CCC* → C2* + C* on Mo(111) | r²SCAN+rVV10//rev-vdW-DF2 (remark: the same calculation in rev-vdW-DF2 missed its lab check) | intrinsic activation energy of the surface step, from the adsorbed reactant: 0.76 eV
H₂(ads) → 2 H(ads) on Ru(0001) with 7.9 preadsorbed H atoms per nm², slab area 1.02 × 10⁻¹⁴ cm² per cell | RPBE//rev-vdW-DF2 | intrinsic activation energy of the surface step, from the adsorbed reactant: 0.15 eV | reverse barrier height, E_b,rev, from products at infinite separation on the surface: 0.77 eV | transition-state level on the energy profile, with the gas-phase reactant as zero: -0.13 eV | difference in gas-referenced transition-state energy between the covered and clean surfaces (covered − clean): 0.12 eV